Formula, Case, Functional, Result
isolated neutral Cu–Ga diatomic system, "lowest electronic state found, positive if the Ga end is positive", scalar-relativistic r2SCAN, dipole moment at R = 2 Å 0.17 D
an isolated pair of neutral Be and Se atoms, "lowest electronic state found, positive if the Se end is positive", scalar-relativistic r2SCAN, dipole moment at R = 0.8 Å 1.02 D; dipole moment at R = 0.9 Å 0.25 D; dipole moment at R = 1 Å -0.88 D; dipole moment at R = 1.1 Å -2.05 D; dipole moment at R = 1.2 Å -2.91 D; dipole moment at R = 1.3 Å -3.47 D
gaseous In(OAc)3, name: tris(acetato)indium, ωB97M-V without VV10//ωB97X-D3(BJ), net dipole moment 0.15 D
isolated neutral Si–Lu diatomic system, "lowest electronic state found, positive if the Lu end is positive", scalar-relativistic r2SCAN, dipole moment at R = 0.6 Å 3.42 D; dipole moment at R = 0.7 Å 3.60 D; dipole moment at R = 0.8 Å 3.47 D; dipole moment at R = 0.9 Å 3.75 D; dipole moment at R = 1 Å 3.94 D; dipole moment at R = 1.1 Å 1.82 D
isolated neutral Pd–Xe diatomic system, "lowest electronic state found, positive if the Xe end is positive", scalar-relativistic r2SCAN, dipole moment at R = 0.35 Å -3.76 D; dipole moment at R = 0.4 Å -4.19 D; dipole moment at R = 0.45 Å -4.36 D; dipole moment at R = 0.5 Å 0.39 D; dipole moment at R = 0.6 Å 0.25 D; dipole moment at R = 0.7 Å 0.81 D
an isolated pair of neutral Ag and Sn atoms, "lowest electronic state found, positive if the Sn end is positive", scalar-relativistic r2SCAN, dipole moment at R = 0.8 Å 1.19 D; dipole moment at R = 0.9 Å 0.28 D; dipole moment at R = 1 Å -0.12 D; dipole moment at R = 1.1 Å 0.12 D; dipole moment at R = 1.2 Å 0.79 D; dipole moment at R = 1.3 Å 0.53 D
an isolated pair of neutral B and P atoms, "lowest electronic state found, positive if the P end is positive", scalar-relativistic r2SCAN, dipole moment at R = 0.7 Å 0.82 D; dipole moment at R = 0.8 Å 0.87 D; dipole moment at R = 0.9 Å 0.49 D; dipole moment at R = 1 Å -0.13 D; dipole moment at R = 1.1 Å -0.67 D; dipole moment at R = 1.2 Å -0.99 D
gaseous NbH3Cp2, -, ωB97X-D3(BJ), net dipole moment 2.47 D
isolated neutral K–Ta diatomic system, "lowest electronic state found, positive if the Ta end is positive", scalar-relativistic r2SCAN, dipole moment at R = 0.3 Å -1.27 D; dipole moment at R = 0.35 Å -1.57 D; dipole moment at R = 0.4 Å -2.11 D; dipole moment at R = 0.45 Å -2.14 D; dipole moment at R = 0.5 Å -2.28 D; dipole moment at R = 0.6 Å -2.18 D
gaseous Co(C13H14) (C13H14 has SMILES c1c[cH-]c(CCCc2ccc[cH-]2)c1), "from the crystal with space group Pc, 2 formula units per primitive cell", rev-vdW-DF2, permanent electric dipole moment (μ) 0.76 D; d_avg(Co–C) 2.085 Å
gaseous SnMeBr3, name: tribromo(methyl)tin, ωB97M-V without VV10//ωB97X-D3(BJ), net dipole moment 2.79 D
gaseous [InCl2(NEtMe)]2, -, PBE0-D3(BJ), permanent electric dipole moment 0.90 D; HOMO level -7.95 eV; computed E_LUMO − E_HOMO 6.15 eV; vibrational zero-point energy 598.2 kJ/mol; standard entropy S° at 298 K 652 J/(mol K); harmonic frequency of the mode with the highest IR intensity 375 cm-1
gaseous GaCl2(OCH2CF3), "name: dichloro(2,2,2-trifluoroethoxo)gallium", ωB97M-V without VV10//ωB97X-D3(BJ), net dipole moment 1.90 D
an isolated pair of neutral Ar and Zr atoms, "lowest electronic state found, positive if the Zr end is positive", scalar-relativistic r2SCAN, dipole moment at R = 0.6 Å -0.29 D; dipole moment at R = 0.7 Å 1.90 D; dipole moment at R = 0.8 Å 1.93 D; dipole moment at R = 0.9 Å 1.08 D; dipole moment at R = 1 Å 1.10 D; dipole moment at R = 1.1 Å -0.49 D
gaseous WHBr4, -, PBE0-D3(BJ), permanent electric dipole moment 0.45 D; HOMO level -6.42 eV; computed E_LUMO − E_HOMO 2.52 eV; vibrational zero-point energy 29.9 kJ/mol; standard entropy S° at 298 K 427 J/(mol K); harmonic frequency of the mode with the highest IR intensity 263 cm-1
an isolated pair of neutral Ne and Ta atoms, "lowest electronic state found, positive if the Ta end is positive", scalar-relativistic r2SCAN, dipole moment at R = 1.2 Å -2.10 D; dipole moment at R = 1.3 Å -3.01 D; dipole moment at R = 1.4 Å -2.63 D; dipole moment at R = 1.5 Å -2.44 D; dipole moment at R = 1.6 Å -2.40 D; dipole moment at R = 1.8 Å -2.14 D
gaseous W(OSi(NH2)3)Cl4, -, ωB97X-D3(BJ), net dipole moment 5.22 D
isolated neutral Mg–Ni diatomic system, "lowest electronic state found, positive if the Ni end is positive", scalar-relativistic r2SCAN, dipole moment at R = 0.15 Å -4.08 D; dipole moment at R = 0.2 Å -4.22 D; dipole moment at R = 0.25 Å -4.06 D; dipole moment at R = 0.3 Å -0.35 D; dipole moment at R = 0.35 Å 0.14 D; dipole moment at R = 0.4 Å 0.47 D
gaseous Te(NEtMe)2, -, PBE0-D3(BJ), permanent electric dipole moment 1.35 D; HOMO level -5.90 eV; computed E_LUMO − E_HOMO 5.56 eV; vibrational zero-point energy 579.5 kJ/mol; standard entropy S° at 298 K 470 J/(mol K); harmonic frequency of the mode with the highest IR intensity 2999 cm-1
gaseous MoO(CH2SiH2CH2SiH2F)F3, -, ωB97X-D3(BJ), net dipole moment 1.56 D
gaseous SrI2, -, PBE0-D3(BJ), permanent electric dipole moment 0.04 D; HOMO level -7.14 eV; computed E_LUMO − E_HOMO 4.85 eV; vibrational zero-point energy 2.0 kJ/mol; standard entropy S° at 298 K 339 J/(mol K); harmonic frequency of the mode with the highest IR intensity 214 cm-1
gaseous Ti(C8H11)Br3 (C8H11 has SMILES Cc1cc[c-](C)c1C), "from the crystal with space group P-1, 2 formula units per primitive cell", rev-vdW-DF2, permanent electric dipole moment (μ) 5.11 D; lowest vibrational frequency in the harmonic approximation 17 cm-1; d_avg(Ti–Br) 2.390 Å; d_avg(Ti–C) 2.368 Å
isolated neutral Ga–Rb diatomic system, "lowest electronic state found, positive if the Rb end is positive", scalar-relativistic r2SCAN, dipole moment at R = 0.25 Å -0.84 D; dipole moment at R = 0.3 Å 6.39 D; dipole moment at R = 0.35 Å 5.86 D; dipole moment at R = 0.4 Å 4.05 D; dipole moment at R = 0.45 Å 1.82 D; dipole moment at R = 0.5 Å 1.23 D
gaseous Ir(thd), "name: (2,2,6,6-tetramethyl-3,5-heptanedionato)iridium", ωB97M-V without VV10//ωB97X-D3(BJ), net dipole moment 2.20 D